Calculations on AlGaScBP₄ [#1] ((2,2) superlattice) with GGA-PBE yield an E_form of -0.41 eV/atom.